{"formula": "clean W(110)", "case": "reaction AlMe2(OiPr) → AlMe(OiPr)* + Me* (AlMe2(OiPr) = isopropoxodimethylaluminium) at a full inhibitor layer of butanethiol (bound by BuSH → C4H9S* + ½ H2; 6.1 per nm²), cell footprint 1.48 nm², gas pressure set to 10 Pa", "xc": "transition-state theory on optB88-vdW//r²SCAN+rVV10", "remark": "not checked against measurements; a higher saddle may lie on the way; from a constrained structure, not a true saddle; the inhibitors move aside, over an unknown barrier; with estimated vibrations", "decadic logarithm of the rate coefficient in s⁻¹ for reaction out of the adsorbed state at 250 °C": -24.6}
{"formula": "clean TiN(100)", "case": "reaction [C6H6N]* + Ru(cymene)(chd) → [C6H6N]Ru(cymene)* + chd (Ru(cymene)(chd) = (1,3-cyclohexadiene)(p-cymene)ruthenium) at a full inhibitor layer of aniline (bound by aniline → C6H6N* + ½ H2; 4.5 per nm²), cell footprint 1.78 nm², gas pressure set to 10 Pa", "xc": "transition-state theory on rev-vdW-DF2//r²SCAN+rVV10", "remark": "not checked against measurements; from a constrained structure, not a true saddle; with estimated vibrations", "decadic logarithm of the rate coefficient in s⁻¹ for reaction out of the adsorbed state at 250 °C": -50.4}
{"formula": "clean Cu(111)", "case": "reaction [C12H28NSi]* + HfCl4 → Cl* + [C12H28NSi]HfCl3* at a full inhibitor layer of (dimethylamino)dimethyl(octyl)silane (bound by SiMe2(nOct)(NMe2) → SiC12H28N* + ½ H2; 1.3 per nm²), cell footprint 1.48 nm², gas pressure set to 10 Pa", "xc": "transition-state theory on rev-vdW-DF2//r²SCAN+rVV10", "remark": "not checked against measurements; with estimated vibrations", "decadic logarithm of the rate coefficient in s⁻¹ for reaction out of the adsorbed state at 250 °C": 1.6}
{"formula": "clean Ru(0001)", "case": "reaction Ru(tmm)(CO)3 → C7H5O3Ru* + H* (by C-H scission; Ru(tmm)(CO)3 = tricarbonyl(trimethylenemethane)ruthenium) at a full inhibitor layer of diethyl sulfide (bound by Et2S → C2H5S* + C2H5*; 2.5 per nm²), cell footprint 1.57 nm², gas pressure set to 10 Pa", "xc": "transition-state theory on optB88-vdW//r²SCAN+rVV10", "remark": "not checked against measurements; from a constrained structure, not a true saddle; the inhibitors move aside, over an unknown barrier; the top may be a constrained point on the way into the layer; with estimated vibrations", "decadic logarithm of the rate coefficient in s⁻¹ for reaction out of the adsorbed state at 250 °C": 2.6}
{"formula": "methylated amorphous SiO2 (a model of SiOCH), with 2.8 Si-CH3 and 1.4 OH per nm²", "case": "reaction O-H* + Ir(MeCp)(chd) → O-Ir(MeCp)(chd·H)* (Ir(MeCp)(chd) = (1,3-cyclohexadiene)(methylcyclopentadienyl)iridium) at a full inhibitor layer of (dimethylamino)trimethylsilane (bound by SiMe3(NMe2) + H* → SiC3H9* + C2H7N; 0.7 per nm²), 1.45 nm² cell, gas at 10 Pa", "xc": "transition-state theory on ωB97M-V//r²SCAN+rVV10", "remark": "not checked against measurements; one patch of a glass that a learned potential made; the slab may have a lower form; with estimated vibrations", "decadic logarithm of the rate coefficient in s⁻¹ for reaction out of the adsorbed state at 250 °C": -7.3}
{"formula": "amorphous HfO2 with 6.7 OH per nm²", "case": "reaction [C2H3O2]* + Hf(NO3)4 → NO3* + [C2H3O2]Hf(NO3)3* at a full inhibitor layer of acetic acid (bound by AcOH + OH* → C2H3O2* + H2O; 6.7 per nm²), less one molecule per cell,, 1.19 nm² cell, gas at 10 Pa", "xc": "transition-state theory on optB88-vdW//r²SCAN+rVV10", "remark": "not checked against measurements; from a constrained structure, not a true saddle; one patch of a glass that a learned potential made; with estimated vibrations", "decadic logarithm of the rate coefficient in s⁻¹ for reaction out of the adsorbed state at 250 °C": -3.4}
{"formula": "clean Mo(110)", "case": "reaction [C6H6N]* + MoF6 → F* + [C6H6N]MoF5* at a full inhibitor layer of aniline (bound by aniline → C6H6N* + ½ H2; 2.6 per nm²), cell footprint 1.54 nm², gas pressure set to 10 Pa", "xc": "transition-state theory on rev-vdW-DF2//r²SCAN+rVV10", "remark": "not checked against measurements; each molecule is taken to wait as the bound ion; the adsorbed precursor is ionized, so this holds only at about one per cell; with estimated vibrations", "decadic logarithm of the rate coefficient in s⁻¹ for reaction out of the adsorbed state at 400 °C": 5.7}
{"formula": "2×1 reconstruction of Si(100) with one NH2 and one H coadsorbed on each dimer and NH2 at the same end of every dimer in a row", "case": "reaction [C4H9S]* + Hf(NMe2)4 → NMe2* + [C4H9S]Hf(NMe2)3 (Hf(NMe2)4 = tetrakis(dimethylamido)hafnium) at a full inhibitor layer of butanethiol (bound by BuSH + NH2* → C4H9S* + NH3; 3.4 per nm²), less one molecule per cell,, cell footprint 1.18 nm², gas pressure set to 10 Pa", "xc": "transition-state theory on rev-vdW-DF2//r²SCAN+rVV10", "remark": "not checked against measurements; from a constrained structure, not a true saddle; with estimated vibrations", "decadic logarithm of the rate coefficient in s⁻¹ for reaction out of the adsorbed state at 250 °C": -1.4}